Cs2Mo3O12Se (P63, hexagonal) by r²SCAN => C11 119 GPa, C12 51.8 GPa, C13 23.3 GPa, C33 39.2 GPa, C44 12.4 GPa
Ge2Ho2Mg (P4/mbm, tetragonal) by r²SCAN => C11 141 GPa, C12 45.1 GPa, C13 52.4 GPa, C33 149 GPa, C44 81.8 GPa, C66 72.6 GPa
AlNi4Zn (C2/m, monoclinic) by r²SCAN => C46 -29.2 GPa
C3H10Cl2N2O4 (P-1, triclinic) by r2SCAN+rVV10 => C24 1.9 GPa, C25 -0.1 GPa, C26 -0.5 GPa, C34 2.2 GPa, C35 0.4 GPa, C36 -0.4 GPa
CuS2Tb (P21/c, monoclinic) by r²SCAN => C46 -4.5 GPa
Y2Zn5Si (Cmcm) by r²SCAN => C44 40.4 GPa, C55 66.2 GPa, C66 59.0 GPa
Sr3Pt (P6322) by r²SCAN => C11 34.8 GPa, C12 13.6 GPa, C13 13.2 GPa, C33 41.7 GPa, C44 12.6 GPa
C8H22CeCl3O3 (P-1, triclinic) by r2SCAN+rVV10 => C24 0.6 GPa, C25 0.5 GPa, C26 -3.1 GPa, C34 -0.6 GPa, C35 -1.1 GPa, C36 0.0 GPa
As2BaSe6Te2 (P-1, triclinic) by r2SCAN+rVV10 => C45 -4.2 GPa, C46 3.9 GPa, C56 0.6 GPa
M-FOSb by r2SCAN+rVV10 => C11 45.5 GPa, C12 11.1 GPa, C13 20.6 GPa, C22 42.1 GPa, C23 29.0 GPa, C33 75.8 GPa
Ca2PdRh (P4/mmm, tetragonal) by r²SCAN => C11 91.6 GPa, C12 62.6 GPa, C13 55.7 GPa, C33 93.1 GPa, C44 31.8 GPa, C66 33.9 GPa
C10H16O10Zn (P-1, triclinic) by r2SCAN+rVV10 => C44 8.3 GPa, C55 26.1 GPa, C66 10.4 GPa, C14 6.1 GPa, C15 20.9 GPa, C16 7.1 GPa